Compound	Case	Theory	Remark	Binding energy Eb of the gallium 2p3/2 level with respect to the vacuum level of the surface without adsorbates (calibrated to one measured line) [eV]
amorphous InGaZnO4 with 6.9 OH per nm²	Ga atom (bonded to 3 C, and to O of the surface) of intact adsorbed GaMe3, coverage 0.86 per nm²	HSE06 ΔSCF on r2SCAN+rVV10 geometries	its lab check passed, but had no case like this; one small patch, and a learned potential made the glass; the surface is metastable, as it has a lower form; its calibration, in a metal, may not carry over; at best metastable, as a reacted form is lower	1121.10